Simulation summary

amorphous Al₂O₃ with an amorphous HfO₂ overlayer, O atom (bonded to 3 Hf at 2.04 to 2.21 Å; 5.0 Å from the defect's centre; 4.3 Å into the amorphous HfO2 from the interface) at an O vacancy (charge +1; spin moment 1 μB; 1.7 Å into the amorphous HfO2 from the interface) in a stack; PBEsol ΔSCF on HSE06 geometries (remark: atoms' shifts narrowly missed their lab check; one small model of the interface; the mean of any spin-split line; includes a wider rearrangement of the stack; the carrier is trapped on other atoms nearby); O 1s CLS vs. the same atom with the defect absent: 1.00 eV
amorphous InGaZnO₄ surface at a coverage of 6.9 OH per nm², O atom (in F4HOW; bonded to H and W, and to Ga of the surface) of the adsorbed product of the step O-WF5* + H2O → O-WF4(OH)* + HF (earlier: WF6 binds at O-H and loses F as HF), 0.86 nm⁻² coverage; r²SCAN ΔSCF on r²SCAN+rVV10 geometries (remark: not checked against measurements; one small patch, and a learned potential made the glass; the surface is metastable, as it has a lower form; the product may have lower forms); XPS chemical shift of O 1s vs. O bonded to 2 H in H₂O(g): -2.18 eV; O 1s binding-energy shift excluding final-state relaxation, relative to O coordinated to 2 H in gaseous H₂O: 0.93 eV; screening term in ΔE_B(O 1s) relative to O bound to 2 H in H₂O(g): -3.11 eV